First-principles data

Q: What does DFT (PBEsol) give for hexagonal CoAg [P-6m2, no. 187] (remark: without LO-TO splitting)?
A: The top optical phonon is 228 cm-1.

Q: What does PET-OMat-S (machine-learned potential) give for a (11-20)-oriented rhombohedral InGaSbBi surface [R3m, no. 160] (6.8 Å thin film)?
A: The surface energy is 0.3 J/m2.

Task: estimate the r2SCAN+D3(BJ) result for a neutral Si monovacancy in hexagonal TiTaSi2 [P-6m2, no. 187] (simulation box of 36 atoms).
Answer: density of states within about 0.4 eV of the Fermi level 0.535 states/eV per atom

Q: What does DFT-LDA give for a neutral Na vacancy in NaGa4 [I4/mmm] (25-atom cell)?
A: The density of states within about 0.4 eV of the Fermi level is 0.264 states/eV per atom.

Task: estimate the AM05 result for a neutral H interstitial in rhombohedral HfTaC2 [R-3m, no. 166] (28 atoms per supercell, pure elements as reference) (remark: doubtful: it includes the strain energy of another functional's geometry).
Answer: defect formation energy 1.5 eV

Q: What does DFT (PBEsol) give for a (110)-oriented monoclinic Hf6C5 surface [C2/m, no. 12] (9.4 Å thin film)?
A: The work function is 2.4 eV.

Task: estimate the DFT (PBE) result for a (111)-oriented bcc In surface (18.7 Å thin film).
Answer: mean distance to the nearest neighbour 3.223 Å, distance between the film's outermost nuclei 16.99 Å and shortest distance between two atoms 3.155 Å

Q: What does AM05 give for a (001)-oriented slab of FeSb2 (about 8 Å thick, with nickel in place of the outermost iron)?
A: The net moment is 0.2 μB/atom.

Q: What does DFT (PBEsol) give for the (001) surface of ZnSeO4 [P2/c] (9.6 Å film) (remark: doubtful: it includes the strain energy of another functional's geometry)?
A: The surface energy is -0.5 J/m2.

Task: estimate the r2SCAN+rVV10 result for CsCl-type MgSc.
Answer: volume 23 Å³/atom

Task: estimate the r2SCAN meta-GGA result for neutral antisite W on the Ta sublattice in orthorhombic TiTaW [Imma, no. 74] (36 atoms per supercell, pure elements as reference) (remark: doubtful: it includes the strain energy of another functional's geometry).
Answer: defect formation energy 0.4 eV

Q: What does DFT-LDA give for a (100)-oriented orthorhombic CoP surface [Pnma, no. 62] (5.0 Å thin film)?
A: The density of states within about 0.2 eV of the Fermi level is 0.857 states/eV per atom.